Al$_{0.48}$Si$_{0.47}$Sr$_{0.05}$O$_{1.18}$N$_{0.35}$ glass
functional: hybrid DFT (HSE06)
remark: a learned potential made the glass
calculated gap with tail states: 4.655 eV

Si$_{0.74}$Al$_{0.26}$O$_{1.03}$N$_{0.56}$ glass
functional: hybrid DFT (HSE06)
remark: a learned potential made the glass
calculated gap with tail states: 4.397 eV